Compound  Space group  Case  Theory  Remark  Quadrupolar coupling constant χ of oxygen-17 [MHz]  Voronoi spin population of the atom [electrons]
monoclinic hafnium oxide  P2₁/c, #14  Co at the Hf position (Co_Hf), charge -2, spin 3/2, about C1 symmetry, nucleus: O with 2 Hf at 1.98 to 2.05 Å and 1 Co at 2.09 Å, 2.09 Å from the atom with the most spin  r2SCAN on HSE06 geometries  -  -1.33  0.038
low quartz (silica)  -  Sn at the Si position paired with C at the O position (Sn_Si–C_O), charge +1, spin 1/2, about C1 symmetry, nucleus: O with 1 C at 1.36 Å and 1 Si at 1.68 Å, 1.36 Å from the atom with the most spin  r2SCAN on HSE06 geometries  this charge is never the stable one  -9.84  0.099
α-alumina  -  O vacancy paired with C at the O position (V_O–C_O), charge +1, spin 1/2, about C1 symmetry, nucleus: O with 4 Al at 1.81 to 2.06 Å, 2.55 Å from the atom with the most spin  r2SCAN on HSE06 geometries  -  2.30  0.024